At the r²SCAN level, Ti3InO6 (#146) shows a theoretical band gap Eg of 0.00 eV.